DFT results

We ran DFT-r2SCAN on an interstitial Cl atom in ordered ZnSe0.25S0.75 in P-43m (an ordered alloy) (remark: the guest may have taken a host atom's site) and found that its net atomic charge of Cl from Bader analysis, defect charge state +1 is -0.64 e.